Calculations on an O atom (bonded to 3 Mo of the surface) of reacted MeSO3H (split into CH3OS (on Mo), O (on Mo) and OH (on Mo)) on pristine molybdenum (110) substrate (surface coverage 0.89 nm⁻²) with r²SCAN+rVV10 (remark: other products may be lower) yield a closest O–Mo contact distance to the surface of 2.00 Å, a largest O(adsorbate)–Mo(surface) bond distance of 2.13 Å and a vertical offset Δz from the highest non-H atom of the pre-adsorption surface of 1.2 Å.